Within RPBE ΔSCF on r2SCAN+rVV10 geometries, a C atom (bonded to 2 H and C, and to Ir of the surface) of intact adsorbed AlEt3 on adsorbate-free Ir (111) facet (coverage = 0.98/nm2) (remark: its lab check passed, but had no case like this; partly dissociated, with a bond stretched by over 18%) is found to have a C 1s binding energy (referenced to the Fermi level, calibrated to one measured line) of 283.97 eV. Within DD-RSH-CAM, silver substituting for silicon in β-silicon nitride (remark: less sure for a partly filled d or f shell) is found to have a (2−/3−) triple acceptor level above the valence band of 3.76 eV and a (2−/3−) triple acceptor level below the conduction band of 3.12 eV. Within r2SCAN+rVV10, atomic O adsorbed on bare rutile TiO2(110) (coverage 0.87 per nm²) is found to have a total Bader charge summed over the adsorbate atoms, net of nuclear charge of -0.55 e, a vacuum level shift upon adsorption of 0.01 eV and an unsigned net spin moment of the adsorbate by Hirshfeld population analysis of 0.00 μ_B. anatase TiO2 with 3 Ga for Ti and 3 Ta for Ti in 8 formula units (one quasi-random cell, stress-free) was studied in HSE06 on r2SCAN+rVV10 geometries (remark: the same calculation in r2SCAN+rVV10 missed its lab check; these methods wrongly put other TiO2 phases below rutile), where its relative phase energy E − E(rutile) equals -11.9 meV per formula unit.